Computed values

rev-vdW-DF2 predicts that outward diffusion of N at the Al-terminated γ-TiAl(110) surface (indices of the four-atom cell, 1.5 N atoms/nm², from its most stable site 2.15 to 5 Å deep to that up to 2.15 Å deep) (remark: not checked against measurements) has an overall barrier (without zero-point energy) of 2.26 eV, a zero-point correction to the barrier of -0.03 eV and a rate prefactor (300 °C) of 8.5e+12 s⁻¹.